* beta-MgCl2 (P-3m1): r2SCAN+D3(BJ) arithmetic mean of the Voigt and Reuss shear moduli 14.80 GPa, E_Hill 37.15 GPa, single-crystal elastic constant C11 79.94 GPa, single-crystal elastic constant C12 20.36 GPa, single-crystal elastic constant C13 8.26 GPa, single-crystal elastic constant C33 27.55 GPa
* In4GaSb3As2 (Cm): MACE-MPA-0+D3(BJ) (machine-learned potential) arithmetic mean of the Voigt and Reuss shear moduli 18.97 GPa, E_Hill 50.37 GPa, largest normal-mode wavenumber at the simulation cell's Brillouin-zone center 235.5 cm-1, In4GaSb5–In4GaAs5 mixing energy (Imm2 endmembers as reference) 8.957 meV atom⁻¹, Poisson's ratio (Voigt–Reuss–Hill average) 0.327, Vickers hardness (empirical model) 2.865 GPa
* HfTiN2Cl2 (P2_1/m): PET-MAD-S 1.6+D3(BJ) (machine-learned potential) arithmetic mean of the Voigt and Reuss shear moduli 32.59 GPa, E_Hill 79.41 GPa, Poisson's ratio (Voigt–Reuss–Hill average) 0.218
* Ba2GeSi (Amm2): MACE-MPA-0 (machine-learned potential) arithmetic mean of the Voigt and Reuss shear moduli 16.18 GPa, E_Hill 41.06 GPa, Poisson's ratio (Voigt–Reuss–Hill average) 0.269, longitudinal wave speed c_L in a polycrystal 3.272 km s⁻¹, aggregate shear-wave velocity V_S 1.839 km s⁻¹, Debye temperature derived from elastic moduli 190.8 K
* CuAgTl2Sn4P8 (C2): PET-OMat-S (machine-learned potential) arithmetic mean of the Voigt and Reuss shear moduli 26.31 GPa, E_Hill 68.36 GPa, largest normal-mode wavenumber at the simulation cell's Brillouin-zone center 320.4 cm-1, CuTlSn2P4–AgTlSn2P4 mixing energy (I-4 endmembers as reference) 4.305 meV atom⁻¹
* Ba2Pd4P2SbAs (I4mm): MACE-MPA-0 (machine-learned potential) arithmetic mean of the Voigt and Reuss shear moduli 22.20 GPa, E_Hill 57.52 GPa, largest normal-mode wavenumber at the simulation cell's Brillouin-zone center 236.5 cm-1, BaPd2PAs–BaPd2PSb mixing energy (P4mm endmembers as reference) 8.730 meV atom⁻¹
* HfPt2SSe5 (Cm): PET-OMat-S+D3(BJ) (machine-learned potential) arithmetic mean of the Voigt and Reuss shear moduli 23.48 GPa, E_Hill 59.62 GPa
* GeCSi10 (Cm): GFN1-xTB (tight binding) arithmetic mean of the Voigt and Reuss shear moduli 25.78 GPa, E_Hill 70.82 GPa, largest normal-mode wavenumber at the simulation cell's Brillouin-zone center 602.7 cm-1, Poisson's ratio (Voigt–Reuss–Hill average) 0.374, Vickers hardness (empirical model) 3.893 GPa, longitudinal wave speed c_L in a polycrystal 7.176 km s⁻¹
* Hf2ZrIn3C6 (P2/m): PET-OMAD-S (machine-learned potential) arithmetic mean of the Voigt and Reuss shear moduli 85.25 GPa, E_Hill 220.6 GPa, largest normal-mode wavenumber at the simulation cell's Brillouin-zone center 611.4 cm-1, ZrInC2–HfInC2 mixing energy (P2/m endmembers as reference) -1.651 meV atom⁻¹
* TaNbN2 (Pc): r2SCAN meta-GGA arithmetic mean of the Voigt and Reuss shear moduli 257.4 GPa, E_Hill 618.3 GPa, largest normal-mode wavenumber at the simulation cell's Brillouin-zone center 599.0 cm-1, NbN–TaN mixing energy (I41md endmembers as reference) -2.454 meV atom⁻¹, Poisson's ratio (Voigt–Reuss–Hill average) 0.201, longitudinal wave speed c_L in a polycrystal 7.708 km s⁻¹
* Hf5ZrN6 (P-6m2): PET-OMat-S (machine-learned potential) arithmetic mean of the Voigt and Reuss shear moduli 143.1 GPa, E_Hill 357.5 GPa, single-crystal elastic constant C11 455.8 GPa, single-crystal elastic constant C12 143.0 GPa, single-crystal elastic constant C13 116.4 GPa, single-crystal elastic constant C33 475.0 GPa
* Al3GaO6 (Cm): PET-OMAD-S (machine-learned potential) arithmetic mean of the Voigt and Reuss shear moduli 94.42 GPa, E_Hill 240.9 GPa, Ga2O3–Al2O3 mixing energy (C2/m endmembers as reference) 15.64 meV atom⁻¹
* LiNa3O2 (Ibam): MACE-MPA-0 (machine-learned potential) arithmetic mean of the Voigt and Reuss shear moduli 8.67 GPa, E_Hill 23.99 GPa, largest normal-mode wavenumber at the simulation cell's Brillouin-zone center 451.2 cm-1, Poisson's ratio (Voigt–Reuss–Hill average) 0.383, longitudinal wave speed c_L in a polycrystal 4.867 km s⁻¹, aggregate shear-wave velocity V_S 2.120 km s⁻¹
* LaYB4C4 (P4/m): PET-MAD-S 1.6 (machine-learned potential) arithmetic mean of the Voigt and Reuss shear moduli 94.04 GPa, E_Hill 234.1 GPa, largest normal-mode wavenumber at the simulation cell's Brillouin-zone center 1183 cm-1, YB2C2–LaB2C2 mixing energy (P4/mbm endmembers as reference) 18.13 meV atom⁻¹, Poisson's ratio (Voigt–Reuss–Hill average) 0.245, longitudinal wave speed c_L in a polycrystal 7.603 km s⁻¹
* KYCdN2 (P-4m2): MACE-MPA-0 (machine-learned potential) arithmetic mean of the Voigt and Reuss shear moduli 19.78 GPa, E_Hill 51.68 GPa, single-crystal elastic constant C11 97.22 GPa, single-crystal elastic constant C12 54.68 GPa, single-crystal elastic constant C13 11.21 GPa, single-crystal elastic constant C33 71.45 GPa
* Fe3Pt2Pd3Ni4 (P2/m): EAM (force field) arithmetic mean of the Voigt and Reuss shear moduli 50.42 GPa, E_Hill 137.7 GPa